We ran HSEsol on a two-dimensional structure of CrPCl (+3% in-plane uniaxial strain perpendicular to the shortest lattice vector, other dimensions fixed) (remark: doubtful) and found that its electron affinity is 5.30 eV.
When Co$_{6}$WNb in P$\bar{6}$m2 (non-spin-polarized) is calculated with LDA, the density of states within about 0.2 eV of the Fermi level is 1.038 states/eV per atom.
We ran PET-MAD-S 1.6 (machine-learned potential) on Rb$_{2}$Ge$_{2}$H$_{5}$Br in P4/mmm and found that its energy of formation is -0.04 eV per atom.
When a two-dimensional structure of FeMnTe$_{2}$ is calculated with PBE, the net moment is 0.94 μB per atom.